First-principles data

Task: estimate the PBEsol result for zhangpeishanite (BaFCl).
Answer: static dielectric constant ε_0 8.8

Task: estimate the PBE result for rutile MgF2 (P42/mnm).
Answer: static dielectric constant ε_0 5.4
When it is measured, the static permittivity is 5.5.

Q: What does PBE give for KSrCO3F (P-6m2, no. 187) (under biaxial strain of +3% in the (11-20) plane)?
A: The static dielectric constant ε_0 is 12.5.

Task: estimate the LDA result for ZnO (remark: doubtful).
Answer: static dielectric constant ε_0 9.8
In experiments on it, the static permittivity is 8.5 (300 K).

Q: What does PBE give for Na2HCl (R-3m)?
A: The static dielectric constant ε_0 is 10.1.

Task: estimate the PBEsol result for GeSi2N4 (Imma, no. 74) (strained +3.38% in shear between [010] and [001]).
Answer: static dielectric constant ε_0 14.1

Task: estimate the PBE result for hexagonal LaBr3 (P63/m).
Answer: static dielectric constant ε_0 10.7

Q: What does PBEsol give for YGaN2 (Pmc2_1, no. 26) (remark: doubtful)?
A: The static dielectric constant ε_0 is 14.4.

Q: What does PBEsol give for InAlO3 (R3m, no. 160)?
A: The static dielectric constant ε_0 is 10.2.

Task: estimate the PBEsol result for ordered Ga0.25Al0.75N (P3m1, no. 156) (under biaxial strain of -1% in the (0001) plane).
Answer: static dielectric constant ε_0 8.8

Q: What does PBE give for wurtzite GaP (P63mc) (remark: doubtful)?
A: The static dielectric constant ε_0 is 12.5.
Measurements on GaP (zincblende, F-43m) find a static permittivity of 11.1 (298 K).

Q: What does PBEsol give for pyrite-type PtP2 (under biaxial strain of +1.5% in the (001) plane)?
A: The static dielectric constant ε_0 is 22.9.

Q: What does PBE+D3(BJ) give for NbSe2Br2 (C2/m, no. 12) (under biaxial strain of +2.4% in the (001) plane) (remark: doubtful)?
A: The static dielectric constant ε_0 is 8.5.

Q: What does PBEsol give for Na3OCl (Pm-3m) (+1% biaxial strain in the (111) plane)?
A: The static dielectric constant ε_0 is 17.2.

Task: estimate the PBEsol result for AlH3 (Pnnm, no. 58) ([100] axis strained uniaxially by +2%).
Answer: static dielectric constant ε_0 9.7

Task: estimate the PBEsol result for ordered Ga0.75Al0.25N (Amm2, no. 38) ([010] axis strained uniaxially by +2%).
Answer: static dielectric constant ε_0 10.1